Computed values

Mo2(PO4)3 (P1) by r2SCAN+U => valence band edge splitting ΔE_v between spin channels 0.44 eV, opposite-spin conduction band edge above the CBM 0.08 eV
LiEuTiO4 (Pbcm) by DFT-r2SCAN => valence band edge splitting ΔE_v between spin channels 0.84 eV, opposite-spin conduction band edge above the CBM 2.02 eV
Rb₃ScCr₂Se₆ (C2/m) by r2SCAN+rVV10 => valence band edge splitting ΔE_v between spin channels 0.10 eV, opposite-spin conduction band edge above the CBM 0.40 eV
Ba2CrSe4 (Pnma) by r2SCAN+rVV10 => valence band edge splitting ΔE_v between spin channels 0.67 eV, opposite-spin conduction band edge above the CBM 0.85 eV
Na2CuVF7 (Pnma) by r2SCAN+U => valence band edge splitting ΔE_v between spin channels 1.17 eV, opposite-spin conduction band edge above the CBM 2.31 eV
Gd₅Mo₂O₁₂ (P1) by r2SCAN+U => valence band edge splitting ΔE_v between spin channels 0.65 eV, opposite-spin conduction band edge above the CBM 0.00 eV
Eu(OH)Cl (P6₃mc) by DFT-r2SCAN => valence band edge splitting ΔE_v between spin channels 5.05 eV, opposite-spin conduction band edge above the CBM 0.28 eV
NaNpO₂(CO₃) (Pmn2₁) by r2SCAN+U => valence band edge splitting ΔE_v between spin channels 1.18 eV, opposite-spin conduction band edge above the CBM 0.26 eV
YMg₃₀CoO₃₂ (P4/mmm) by r2SCAN+U => valence band edge splitting ΔE_v between spin channels 0.83 eV, opposite-spin conduction band edge above the CBM 0.02 eV
Mn₇(HPO₄)₄(PO₄)₂ (P1̄) by r2SCAN+U => valence band edge splitting ΔE_v between spin channels 0.13 eV, opposite-spin conduction band edge above the CBM 0.14 eV
BaYFe₄O₇ (P2₁) by r2SCAN+U => valence band edge splitting ΔE_v between spin channels 0.08 eV, opposite-spin conduction band edge above the CBM 0.20 eV
KEuFeH6 (F-43m) by DFT-r2SCAN => valence band edge splitting ΔE_v between spin channels 1.49 eV, opposite-spin conduction band edge above the CBM 0.59 eV
RbCuIrBr₆ (C2) by r2SCAN+rVV10 => valence band edge splitting ΔE_v between spin channels 0.13 eV, opposite-spin conduction band edge above the CBM 1.87 eV
RbMgPuBr₆ (P3̄1c) by r2SCAN+U => valence band edge splitting ΔE_v between spin channels 1.12 eV, opposite-spin conduction band edge above the CBM 1.72 eV
TlVPS₅ (C2/m) by DFT-r2SCAN => valence band edge splitting ΔE_v between spin channels 0.72 eV, opposite-spin conduction band edge above the CBM 0.72 eV
C8H8CuN2O6 (P21/c) by r2SCAN+rVV10 => valence band edge splitting ΔE_v between spin channels 0.12 eV, opposite-spin conduction band edge above the CBM 2.63 eV
CsNpBS₄ (P2₁/m) by DFT-r2SCAN => valence band edge splitting ΔE_v between spin channels 0.14 eV, opposite-spin conduction band edge above the CBM 0.83 eV
Na₂PbNpBr₈ (P2/m) by r2SCAN+U => valence band edge splitting ΔE_v between spin channels 0.01 eV, opposite-spin conduction band edge above the CBM 0.83 eV
LiLa₂MoO₆ (P2₁/c) by r2SCAN+U => valence band edge splitting ΔE_v between spin channels 1.76 eV, opposite-spin conduction band edge above the CBM 0.46 eV
PbTa₃(PO₄)₆ (R3) by DFT-r2SCAN => valence band edge splitting ΔE_v between spin channels 1.86 eV, opposite-spin conduction band edge above the CBM 1.95 eV
Na₂In₂IrO₆ (C2/m) by DFT-r2SCAN => valence band edge splitting ΔE_v between spin channels 0.31 eV, opposite-spin conduction band edge above the CBM 1.60 eV
BaMnBr₆ (C2/c) by r2SCAN+U+rVV10 => valence band edge splitting ΔE_v between spin channels 0.15 eV, opposite-spin conduction band edge above the CBM 2.46 eV
MnOF (P41212) by r2SCAN+U => valence band edge splitting ΔE_v between spin channels 0.64 eV, opposite-spin conduction band edge above the CBM 2.63 eV
FeV5O12 (P1) by r2SCAN+U => valence band edge splitting ΔE_v between spin channels 0.86 eV, opposite-spin conduction band edge above the CBM 0.32 eV
Sr4Sn3VO12 (Fmmm) by r2SCAN+U => valence band edge splitting ΔE_v between spin channels 1.29 eV, opposite-spin conduction band edge above the CBM 0.76 eV
Rb₂MgPu₂S₆ (C2/m) by r2SCAN+rVV10 => valence band edge splitting ΔE_v between spin channels 0.83 eV, opposite-spin conduction band edge above the CBM 1.24 eV
Tl3Pu2TiS6 (C2/m) by DFT-r2SCAN => valence band edge splitting ΔE_v between spin channels 1.02 eV, opposite-spin conduction band edge above the CBM 0.47 eV
Na₂TlTiBr₆ (P1) by r2SCAN+U+rVV10 => valence band edge splitting ΔE_v between spin channels 0.66 eV, opposite-spin conduction band edge above the CBM 0.66 eV
Tl₂HgUBr₆ (P1) by r2SCAN+U => valence band edge splitting ΔE_v between spin channels 0.24 eV, opposite-spin conduction band edge above the CBM 0.97 eV
Cs2RbWF6 (Fm-3m) by r2SCAN+U => valence band edge splitting ΔE_v between spin channels 4.05 eV, opposite-spin conduction band edge above the CBM 0.27 eV
LaAgCu2F8 (I-4) by r2SCAN+U => valence band edge splitting ΔE_v between spin channels 0.02 eV, opposite-spin conduction band edge above the CBM 1.74 eV
C₁₆H₂₀CoMo₆N₆O₂₂ (P1̄) by r2SCAN+rVV10 => valence band edge splitting ΔE_v between spin channels 0.58 eV, opposite-spin conduction band edge above the CBM 0.11 eV